Calculated properties

Compound, Space group, Method, Result
tetragonal Al₄NiFe₂, I4/mmm, DFT-r2SCAN, largest spin moment within a sphere 2.01 μB; mean spin splitting in the top 1 eV of filled states 0.072 eV; mean spin splitting in the bottom 1 eV of empty states 0.11 eV; largest spin polarisation of a current 31 %; best other order less best altermagnet 124 meV per magnetic atom
trigonal Bi₂EuCa₂, P-3m1, r2SCAN+rVV10, largest spin moment within a sphere 6.96 μB
V5MoCr4, P4/mmm, DFT-r2SCAN, largest spin moment within a sphere 1.70 μB
tetragonal Mn₂Rb₃Br₇, I4/mmm, r2SCAN+U+rVV10, largest spin moment within a sphere 4.50 μB